Calculated properties

crystal	space group	case	theory	result
monoclinic Fe2Pt4Pd3(001) surface	C2/m	15.4 Å film	PBEsol	work function 4.9 eV
cubic Fe4Ir4Mn4Al3Ga	P-43m	-	r2SCAN	density of electronic states g(E) within roughly 0.4 eV on either side of the Fermi level 0.662 states/eV per atom; electron spin polarization in an energy window around E_F -51.00 %; max. Γ phonon freq. (computed cell) 340.0 cm^-1; largest single-site spin moment (m_max) 3.629 Bohr magnetons; local orbital moment on the most magnetic species 0.050 Bohr magnetons; mixing enthalpy with respect to F-43m FeIrMnGa and F-43m FeIrMnAl -1.808 meV/atom
orthorhombic Mo3CrC4(100) surface	Imm2	7.1 Å film	r2SCAN	γ_surf 3.4 J/m2
tetragonal RuCuAl4	P4/nbm	-	PBEsol	a-axis length 5.938 Å; unit-cell parameter c 5.157 Å; mass density 4.977 g/cm³; average nearest-neighbor distance 2.532 Å; smallest interatomic separation 2.531 Å